1. MgCuZnO3 (P3m1, No. 156): DFT (PBEsol) magnetic moment per atom 0.07 μB/atom